{"formula": "O vacancy with added 2 H near the interface of Al-doped HfO2/SiO2 on Si(001)", "case": "0.5 Å into the amorphous SiO2 from interface 2, the first interface of SiO2 with HfO2", "xc": "DFT-HSE06", "remark": "one site in one model; includes a wider rearrangement of the stack; not checked against measurements", "binding energy (positive if bound) relative to 2 separate atoms of interstitial H 2.4 Å into the amorphous SiO2 (Fermi level at mid-gap of Si) [eV]": -0.64, "binding energy (positive if bound) relative to 2 separate atoms of interstitial H 2.4 Å into the amorphous SiO2 (Fermi level at the CBM of Si) [eV]": -1.77}